When silicon incorporated on the germanium sublattice (Si_Ge) (9-fold site) in Ca5Ge3H in Fmmm (1 out of 12) is calculated with LDA, the substitutional energy is 0.40 eV.